Computed values

compound  symmetry  theory  result
Pd7Pt5  Cm, monoclinic  r²SCAN  mean Bader charge (Pd) 0.08 e; mean Bader charge (Pt) -0.11 e
K2LiV5O14·5H2O  P-1  r²SCAN  mean Bader charge (K) 0.90 e; mean Bader charge (Li) 0.92 e; mean Bader charge (V) 2.30 e; mean Bader charge (O) -1.07 e; mean Bader charge (H) 0.61 e
C12H22O4Pb  P-1, triclinic  r2SCAN+rVV10  mean Bader charge (Pb) 1.51 e; mean Bader charge (H) 0.01 e; mean Bader charge (C) 0.29 e; mean Bader charge (O) -1.27 e
C17H9ClO3  P-1, triclinic  r2SCAN+rVV10  mean Bader charge (C) 0.17 e; mean Bader charge (H) 0.09 e; mean Bader charge (O) -1.17 e; mean Bader charge (Cl) -0.22 e
CrCo3  Pmmn  r²SCAN  mean Bader charge (Cr) 0.75 e; mean Bader charge (Co) -0.25 e
Mn(VO)2(PO4)2  P21/c  r2SCAN+U  mean Bader charge (Mn) 1.64 e; mean Bader charge (V) 2.23 e; mean Bader charge (P) 3.90 e; mean Bader charge (O) -1.39 e
LaYIrGa  Amm2, orthorhombic  r²SCAN  mean Bader charge (La) 1.29 e; mean Bader charge (Y) 1.61 e; mean Bader charge (Ir) -1.97 e; mean Bader charge (Ga) -0.92 e
Li2CrHfS4  P2/m, monoclinic  r²SCAN  mean Bader charge (Li) 0.91 e; mean Bader charge (Cr) 1.26 e; mean Bader charge (Hf) 2.24 e; mean Bader charge (S) -1.33 e
CuFeCr2O7  P1, triclinic  r2SCAN+U  mean Bader charge (Cu) 1.25 e; mean Bader charge (Fe) 1.96 e; mean Bader charge (Cr) 2.10 e; mean Bader charge (O) -1.06 e
Pt2Bi2Te  P21/m, monoclinic  r2SCAN+rVV10  mean Bader charge (Pt) -0.70 e; mean Bader charge (Bi) 0.66 e; mean Bader charge (Te) 0.07 e
Y3Rh8In  R3m, rhombohedral  r²SCAN  mean Bader charge (Y) 1.68 e; mean Bader charge (Rh) -0.69 e; mean Bader charge (In) 0.46 e
CsRbNiCl4  P21/m  r2SCAN+U+rVV10  mean Bader charge (Cs) 0.88 e; mean Bader charge (Rb) 0.86 e; mean Bader charge (Ni) 1.11 e; mean Bader charge (Cl) -0.71 e
Ga2CrPuO8  Cmmm  r2SCAN+U  mean Bader charge (Ga) 2.04 e; mean Bader charge (Cr) 2.11 e; mean Bader charge (Pu) 2.70 e; mean Bader charge (O) -1.11 e
FeCuZn4  C2/m  r²SCAN  mean Bader charge (Fe) 0.08 e; mean Bader charge (Cu) -0.18 e; mean Bader charge (Zn) 0.03 e
Mg2Pd3  P4/mmm, tetragonal  r²SCAN  mean Bader charge (Mg) 1.59 e; mean Bader charge (Pd) -1.06 e
AlPSe4  P-42c, tetragonal  r2SCAN+rVV10  mean Bader charge (Al) 2.23 e; mean Bader charge (P) 0.48 e; mean Bader charge (Se) -0.68 e
RbCuPaSe3  Cmcm, orthorhombic  r2SCAN+rVV10  mean Bader charge (Rb) 0.81 e; mean Bader charge (Cu) 0.32 e; mean Bader charge (Pa) 2.07 e; mean Bader charge (Se) -1.07 e
Gd2W2O9  P-1, triclinic  r²SCAN  mean Bader charge (Gd) 2.26 e; mean Bader charge (W) 3.07 e; mean Bader charge (O) -1.19 e
C19H12O2S2  C2/c  r2SCAN+rVV10  mean Bader charge (C) 0.04 e; mean Bader charge (H) 0.08 e; mean Bader charge (O) -1.21 e; mean Bader charge (S) 0.33 e
HfZr2In  P4/mmm, tetragonal  r²SCAN  mean Bader charge (Hf) 0.29 e; mean Bader charge (Zr) 0.56 e; mean Bader charge (In) -1.41 e
Tl2HfSi3O9  P63/m  r²SCAN  mean Bader charge (Tl) 0.83 e; mean Bader charge (Hf) 2.83 e; mean Bader charge (Si) 3.33 e; mean Bader charge (O) -1.61 e
LiTlReCl6  P-31c, trigonal  r2SCAN+rVV10  mean Bader charge (Li) 0.91 e; mean Bader charge (Tl) 0.80 e; mean Bader charge (Re) 1.84 e; mean Bader charge (Cl) -0.59 e
NaCuTiO3  Pnma, orthorhombic  r²SCAN  mean Bader charge (Na) 0.87 e; mean Bader charge (Cu) 0.56 e; mean Bader charge (Ti) 2.30 e; mean Bader charge (O) -1.24 e
Rb2TlAlF6  Fm-3m, cubic  r²SCAN  mean Bader charge (Rb) 0.91 e; mean Bader charge (Tl) 0.88 e; mean Bader charge (Al) 2.63 e; mean Bader charge (F) -0.89 e